DFT results

La3Bi5O12 (I-43m), element: O, temperature: 1200, vacancies: 2 by PET-MAD corrected by r2SCAN, by classical dynamics → log₁₀ of the oxygen self-diffusion coefficient (or its upper limit) from molecular dynamics with a DFT-corrected interatomic potential at 1200 K with 2% of O sites vacant -6.74 cm²/s, log σ_ion (or upper bound) for O at T = 1200 K and 2% O-site vacancy concentration -1.58 log₁₀ of S/cm